Simulation summary

| crystal | symmetry | system | theory | remark | hole mass (harmonic mean over directions) [m_e] |
|---|---|---|---|---|---|
| Zn$_{4}$SnSiO$_{8}$ | No. 12 | on the lattice of Cd4SnSiO8 | DFT (PBEsol) | doubtful | 1.845 |